First-principles data

compound & space group & system & theory & remark & result \\
\hline
Hf4CN3 & P4/mmm & - & SevenNet-0 (machine-learned potential) & - & formation energy -1.62 eV per atom \\
MgTiAuAg (110) & F-43m, no. 216 & 6.8 Å thin film & HSE & - & density of states within about 0.2 eV of the Fermi level 0.649 states/eV per atom \\
MgCd2Zn4O7 & Cm & neutral O vacancy (site 4 of 7), 42-atom cell & r²SCAN & - & mean outward shift of the defect site's first shell of neighbours -0.040 Å; largest shift of a host atom 0.317 Å \\
Ti5Sb3 & I4/mcm, no. 140 & - & r²SCAN & - & formation energy -0.52 eV per atom \\
HfRuFeGa & F-43m, no. 216 & neutral Hf on the Ru site (Hf(Ru)), pure-element reservoirs, 32-atom supercell & GGA-PBEsol & - & formation energy 1.48 eV \\
Sc2AgGa & Fm-3m, no. 225 & neutral Sc on the Ga site (Sc(Ga)), pure-element reservoirs, 32-atom supercell & GGA-PBEsol & - & formation energy 2.76 eV \\
Pt4CuAl3 & C2/m, no. 12 & Sn replacing Al (Sn(Al)) (next to 4 Al and 8 Pt), 1/12 substitution & PET-OMat-S (machine-learned potential) & - & substitution energy 2.35 eV \\
Sc2SSe2 & Immm, no. 71 & As replacing Se (As(Se)), As doping level: 10% & TM & - & net spin moment of the cell 0.926 μB; largest spin moment on one atom 0.242 μB \\
Rh3Co4 (11-20) & R-3m, no. 166 & 3.9 Å thin film & GAM & - & density of states within about 0.2 eV of the Fermi level 1.466 states/eV per atom; spin polarisation near the Fermi level -68.67 %; largest spin moment on one atom 2.102 μB \\
Pt3NiO8 & R-3m, no. 166 & - & vdW-DF2 & doubtful: it includes the strain energy of another functional's geometry & formation energy -0.66 eV per atom \\
K2CuIrH6 (11-20) & P-3m1, no. 164 & 5.6 Å thin film & vdW-DF3-opt1 & doubtful: it includes the strain energy of another functional's geometry & surface energy 0.39 J/m² \\
Zr2Pt3Si4 & Cmce, no. 64 & - & SevenNet-l3i5 (machine-learned potential) & - & bulk modulus 167 GPa \\
RbAg2Cl3 & Immm & - & GGA-PBEsol & without LO-TO splitting & highest zone-center phonon 234 cm⁻¹ \\
NbV2Ga2 & P4/mbm, no. 127 & neutral vanadium on the Nb site, pure-element reservoirs, 30-atom supercell & r²SCAN & - & formation energy 0.44 eV \\
ScRu4Sn3 (100) & I4/mmm, no. 139 & 4.5 Å thin film & r²SCAN & - & work function 4.56 eV \\
SnSi2Ge3 & Pmm2, no. 25 & neutral vacant Ge site (Va(Ge)) (site 6 of 6), pure-element reservoirs, 24-atom supercell & GGA-PBEsol & - & formation energy 2.27 eV \\